First-principles data

The reaction Si3H8(g) → Si2H5* + SiH3* (dissociative adsorption) at the two atoms of one dimer (bare Ge and bare Ge) on otherwise H-terminated Si(001)-(2×1) (2.36 nm² cell) was studied in transition-state theory on ωB97M-V//r²SCAN+rVV10 (remark: r2SCAN+rVV10 missed its lab check on barriers), where its log rate (base 10, s⁻¹ per free site) with the gas at 1 Torr as the initial state, at 400 °C equals 1.8, its log rate (base 10, s⁻¹ per free site) with the gas at 1 Torr as the initial state, at 600 °C equals 1.5, its log rate (base 10, s⁻¹ per free site) with the gas at 1 Torr as the initial state, at 800 °C equals 1.3, its log rate (base 10, s⁻¹ per free site) with the gas at 1 Torr as the initial state, at 1000 °C equals 1.3, its log10 of the rate constant in s⁻¹ from the adsorbed state at 400 °C equals 8.5 and its log10 of the rate constant in s⁻¹ from the adsorbed state at 600 °C equals 9.2. Within transition-state theory on ωB97M-V//r²SCAN+rVV10 with a CCSD(T) cluster correction, the etch step (*Si)2(*SiH)SiH + H2O(g) → (*Si)(*SiH)SiH(OH) + *SiH (H2O breaking the Si-Si back bond) on silicon (100)-(2×1) with a single hydrogen on each dimer atom (1.18 nm² cell) (remark: r2SCAN+rVV10 missed its lab check on barriers) is found to have a lg(r/s⁻¹) per free surface site at 25 °C, starting from the gas at a pressure of 1 Torr of -23.7, a lg(r/s⁻¹) per free surface site at 250 °C, starting from the gas at a pressure of 1 Torr of -12.5, a lg(r/s⁻¹) per free surface site at 600 °C, starting from the gas at a pressure of 1 Torr of -6.5, a log10 of the rate constant (s⁻¹) from the adsorbed state at 25 °C of -18.1 and a log10 of the rate constant (s⁻¹) from the adsorbed state at 250 °C of -5.6. Within transition-state theory on r²SCAN+rVV10, the etch step (*N)2SiF2 + HCl(g) → (*N)SiClF2 + *NH (HCl breaking the Si-N back bond; once the site has reacted with 1 HF) on amorphous Si3N4 substrate covered with NH2 at 4.3 per nm² and NH at 4.3 per nm² (at the Si that starts bonded to F at 1.59, F at 1.61, N at 1.73 and N at 1.75 Å, whose 1.73 Å bond breaks, 1.16 nm² cell) (remark: this method missed its lab check on barriers; its edge-sharing tetrahedra may be unusually reactive; one patch of a glass that a learned potential made; one site of one small amorphous model; the surface is metastable, as it has a lower form) is found to have a log10 of the rate of passage through the TS in s⁻¹ per free site from the gas-phase reactant at 1 Torr and 25 °C of -14.9, a log10 of the rate of passage through the TS in s⁻¹ per free site from the gas-phase reactant at 1 Torr and 250 °C of -7.7, a log10 of the rate of passage through the TS in s⁻¹ per free site from the gas-phase reactant at 1 Torr and 600 °C of -3.8, a log10 of the rate constant in s⁻¹ for reaction from the adsorbed state at 25 °C of -11.2, a log10 of the rate constant in s⁻¹ for reaction from the adsorbed state at 250 °C of -1.5 and a log10 of the rate constant in s⁻¹ for reaction from the adsorbed state at 600 °C of 3.6. The reaction SiCl2(g) + H* → SiHCl2* (insertion in a surface bond) at a surface C atom at a step's edge on H-covered 4H-SiC(0001) with bilayer steps (2.62 nm² cell) was studied in transition-state theory on RPBE//r²SCAN+rVV10 (remark: not checked against measurements), where its log rate (base 10, s⁻¹ per free site) with the gas at 1 Torr as the initial state, at 1100 °C equals -7.0, its log rate (base 10, s⁻¹ per free site) with the gas at 1 Torr as the initial state, at 1350 °C equals -5.5 and its log rate (base 10, s⁻¹ per free site) with the gas at 1 Torr as the initial state, at 1600 °C equals -4.4.